3R-gallium selenide, nanosheet, 1L nanosheet / LDA / conduction band minimum below the vacuum level 4.2 eV [measured: GaSe (phase not stated): electron affinity = 3.35 eV]
monoclinic Sb₃GaSe₄Te₂ [Cm], nanosheet, 2 layers thick / LDA (remark: doubtful) / conduction band minimum below the vacuum level 4.8 eV
W3MoS6Se2 [Cm], sheet, 1 layer / PBE+D3(BJ) (remark: doubtful) / conduction band minimum below the vacuum level 4.0 eV
delafossite copper gallium oxide(11-20) surface, film thickness 8.9 Å / r2SCAN / conduction band minimum below the vacuum level 3.7 eV
alpha-tin(110) surface [Fd-3m], 11.5 Å layer with hydrogen surface passivation / PBEsol / conduction band minimum below the vacuum level 4.1 eV
PtPBr [P3m1], sheet, 2 layers / optB88-vdW (remark: doubtful) / conduction band minimum below the vacuum level 4.7 eV
CdF₂ (cadmium fluoride), slab model of the (111) surface, ~10 Å thick, outermost F replaced by Br / r2SCAN / conduction band minimum below the vacuum level 4.9 eV
AlH3 [R-3c], (11-20) surface, 6.7 Å film / PBEsol+D3(BJ) / conduction band minimum below the vacuum level 4.3 eV